Simulation summary

CrPd2Pt5 (I4/mmm, #139) | r2SCAN | Cr–Pt nearest-neighbor distance: 2.73 Å | d_NN(Pt–Pt): 2.73 Å | d_NN(Pd–Pd): 2.77 Å
Ti4Fe5Zn (P4/mmm, #123) | r2SCAN | Fe–Zn nearest-neighbor distance: 2.55 Å | Ti–Fe nearest-neighbor distance: 2.60 Å
MgPdZn2 (Pmmn, #59) | r2SCAN | d_NN(Zn–Zn): 2.68 Å | Mg–Pd nearest-neighbor distance: 2.70 Å | Pd–Zn nearest-neighbor distance: 2.70 Å
PuIr2 (Fd-3m) | r2SCAN | d_NN(Ir–Ir): 2.67 Å | Pu–Ir nearest-neighbor distance: 3.14 Å
ScV2B6 (P6/mmm, #191) | r2SCAN | d_NN(B–B): 1.70 Å | V–B nearest-neighbor distance: 2.37 Å | Sc–B nearest-neighbor distance: 2.39 Å
CuFeTeO6 (P42nm, #102) | r2SCAN+U | Te–O nearest-neighbor distance: 1.93 Å | Cu–O nearest-neighbor distance: 1.98 Å | Fe–O nearest-neighbor distance: 1.98 Å
SrMn2O6 (P-31m, #162) | r2SCAN+U | Mn–O nearest-neighbor distance: 1.85 Å | Sr–O nearest-neighbor distance: 2.51 Å
Ba2Au3SnGe4 (P-4m2, #115) | r2SCAN | Au–Ge nearest-neighbor distance: 2.61 Å | Sn–Ge nearest-neighbor distance: 2.79 Å | Ba–Ge nearest-neighbor distance: 3.49 Å